DFT results

Li2AgScF6 (R3, #146); DFT (r2SCAN); calculated band gap: 3.85 eV
NH4FeCl3 (P1); hybrid DFT (HSE06); calculated band gap: 3.49 eV
Bi2Ge3Te6 (R-3m); GW (G0W0 from r²SCAN); calculated band gap: 0.92 eV [observed: band gap = 0.24 eV (0 K)]
BaAg8Se6 (R-3, #148); hybrid DFT (HSE06); calculated band gap: 0.00 eV